DFT results

compound  system  method  remark  result
gas-phase reaction SnH3(NMe2) → SnH2 + HNMe2  -  r2SCAN-D4//PBE0-D3(BJ)  not checked against measurements  ΔrH(298 K) 73.8 kJ mol⁻¹
gas-phase reaction SiF3(NHiPr) → SiHF3 + HN=CMe2  -  ωB97M-V//PBE0-D3(BJ)  not checked against measurements  ΔrH(298 K) 156.9 kJ mol⁻¹; ΔG$_{rxn}$ at 298 K and 1 bar 109 kJ mol⁻¹; ΔG$_{rxn}$ at 500 K and 1 bar 75 kJ mol⁻¹; ΔG$_{rxn}$ at 700 K and 1 bar 41 kJ mol⁻¹
gas-phase reaction AlEt2Cl + HF → AlEtFCl + C2H6  -  r2SCAN-D4//PBE0-D3(BJ)  -  ΔrH(298 K) -194.3 kJ mol⁻¹
gas-phase reaction CrO2Cl2 + H2O → CrO2Cl(OH) + HCl  -  r2SCAN-D4//PBE0-D3(BJ)  not checked against measurements  ΔrH(298 K) 14.5 kJ mol⁻¹
ligand-exchange pathway from GaF$_{3}$ + Al(C$_{2}$H$_{5}$)$_{3}$ to Ga(C$_{2}$H$_{5}$)F$_{2}$ + Al(C$_{2}$H$_{5}$)$_{2}$F in the gas phase  -  r2SCAN-D4//ωB97X-D3(BJ)  not checked against measurements  reaction enthalpy ΔH$_{r}$ (298 K) -146.6 kJ mol⁻¹
ligand-exchange pathway from YCl$_{3}$ + Si$_{2}$H$_{6}$ to YHCl$_{2}$ + SiH$_{3}$SiH$_{2}$Cl in the gas phase  -  PW6B95-D3(BJ)//ωB97X-D3(BJ)  not checked against measurements  reaction enthalpy ΔH$_{r}$ (298 K) 147.9 kJ mol⁻¹
the gas-phase reaction NH3 + SiH(NH2)3 → H2 + Si(NH2)4  second reactant: a molecular model of a hydride on nitride; surface modeled: silicon nitride  PW6B95-D3(BJ)//ωB97X-D3(BJ)  not checked against measurements  reaction enthalpy ΔH$_{r}$ (298 K) -61.5 kJ mol⁻¹
the gas-phase reaction Zn(nPr)2 → ZnH(nPr) + propene  -  CCSD(T)//PBE0-D3(BJ)  not checked against measurements  ΔrH(298 K) 100.9 kJ mol⁻¹
insertion reaction HfI$_{4}$ + SiH$_{2}$ → Hf(SiH$_{2}$I)I$_{3}$ in the gas phase  -  r2SCAN-D4//ωB97X-D3(BJ)  the same calculation in ωB97M-V missed its lab check on transition metals' reaction enthalpies; the bond is only partly broken in the product  reaction enthalpy ΔH$_{r}$ (298 K) -160.4 kJ mol⁻¹
gas-phase reaction Zn(C2H5)Br → ZnHBr + C2H4  -  CCSD(T)//PBE0-D3(BJ)  not checked against measurements  heat of reaction, ΔH, at 298 K 114.0 kJ mol⁻¹
gas-phase reaction RuOF2 → RuF2 + O  -  ωB97M(2)//PBE0-D3(BJ)  not checked against measurements; a ground state's spin is unsure; spin-orbit coupling is treated only roughly  heat of reaction, ΔH, at 298 K 455.0 kJ mol⁻¹
gas-phase reaction RuO4 + Si(OH)2(OSiH3)2 → RuO3(OSi(OH)(OSiH3)2)(OH)  second reactant: a molecular model of a geminal silanol; surface modeled: silica  PBE0-D3(BJ)//ωB97X-D3(BJ)  not checked against measurements; a species has a lower, rearranged form  reaction enthalpy ΔH$_{r}$ (298 K) 98.6 kJ mol⁻¹
gas-phase reaction BH2OCH(CH2N(CH3)2)(CH3) → BH2OCHCH2N(CH3)2 + CH3  -  rev-vdW-DF2//PBE0-D3(BJ)  not checked against measurements  heat of reaction, ΔH, at 298 K 332.8 kJ mol⁻¹
the gas-phase reaction CH3N(CH3)CH2CHNCH3 → HN(CH3)2 + CH2CHNCH2  -  r2SCAN-D4//PBE0-D3(BJ)  not checked against measurements  heat of reaction, ΔH, at 298 K 81.8 kJ mol⁻¹
gas-phase reaction Al(C2H5)2(acac) → Al(C2H5)2 + acac  acac: acetylacetonate  rev-vdW-DF2//PBE0-D3(BJ)  not checked against measurements  heat of reaction, ΔH, at 298 K 551.4 kJ mol⁻¹
gas-phase protolysis WOCl4 + (CH3)2NNH2 → WO(CH3N(CH3)NH)Cl3 + HCl  -  r2SCAN-D4//ωB97X-D3(BJ)  the same calculation in ωB97M-V missed its lab check on transition metals' reaction enthalpies  reaction enthalpy ΔH$_{r}$ (298 K) -33.3 kJ mol⁻¹
gas-phase reaction ZnHEt → ZnH2 + C2H4  -  ωB97M-V//PBE0-D3(BJ)  not checked against measurements  ΔrH(298 K) 101.4 kJ mol⁻¹; ΔG$_{rxn}$ at 298 K and 1 bar 65 kJ mol⁻¹; ΔG$_{rxn}$ at 500 K and 1 bar 40 kJ mol⁻¹; ΔG$_{rxn}$ at 700 K and 1 bar 16 kJ mol⁻¹
the gas-phase oxidative addition IrCp(CO) + SiH2Cl2 → IrH(SiHCl2)Cp(CO)  -  ωB97M-V//ωB97X-D3(BJ)  this method missed its lab check on transition metals' reaction enthalpies; strong spin-orbit coupling is left out  reaction enthalpy ΔH$_{r}$ (298 K) -324.0 kJ mol⁻¹; reaction Gibbs free energy (T = 100 °C, p = 1 bar) -252.1 kJ mol⁻¹; reaction Gibbs free energy (T = 200 °C, p = 1 bar) -232.0 kJ mol⁻¹; reaction Gibbs free energy (T = 300 °C, p = 1 bar) -212.0 kJ mol⁻¹; reaction Gibbs free energy (T = 400 °C, p = 1 bar) -192.1 kJ mol⁻¹
gas-phase reaction WOBr2 → WBr2 + O  -  PBE0-D3(BJ)  not checked against measurements; a ground state's spin is unsure  heat of reaction, ΔH, at 298 K 715.3 kJ mol⁻¹; reaction entropy ΔS at T = 298 K and p = 1 bar 138 J/(mol K)
gas-phase reaction Si(CH3)2(N(CH3)2)2 + Si(NH2)(OSiH3)3 → Si(CH3)2(N(CH3)2)(NHSi(OSiH3)3) + HN(CH3)2  second reactant: a molecular model of an amino group on oxide; surface modeled: silicon oxynitride  ωB97M-V//ωB97X-D3(BJ)  not checked against measurements  reaction enthalpy ΔH$_{r}$ (298 K) -29.2 kJ mol⁻¹; reaction Gibbs free energy (T = 100 °C, p = 1 bar) -10.9 kJ mol⁻¹; reaction Gibbs free energy (T = 200 °C, p = 1 bar) -6.8 kJ mol⁻¹; reaction Gibbs free energy (T = 300 °C, p = 1 bar) -2.8 kJ mol⁻¹; reaction Gibbs free energy (T = 400 °C, p = 1 bar) 1.1 kJ mol⁻¹
gas-phase reaction cyclo[C(CH3)CH2CH2CH2CH] → cyclo[C(CH3)CHCH2CH2CH] + H  -  RPBE//PBE0-D3(BJ)  not checked against measurements  heat of reaction, ΔH, at 298 K 322.6 kJ mol⁻¹
gas-phase reaction Si(OEt)4 + H2O → Si(OH)(OEt)3 + EtOH  -  CCSD(T)//PBE0-D3(BJ)  not checked against measurements  ΔrH(298 K) 7.5 kJ mol⁻¹
gas-phase reaction SiMe3(NHSiMe3) + NH3 → SiMe2(NH2)(NHSiMe3) + CH4  -  ωB97M-V//PBE0-D3(BJ) in PySCF  -  ΔrH(298 K) -67.2 kJ mol⁻¹
gas-phase reaction Te(NMe2)2 + H2O → Te(NMe2)(OH) + HNMe2  -  ωB97M(2)//PBE0-D3(BJ)  not checked against measurements  ΔrH(298 K) 8.4 kJ mol⁻¹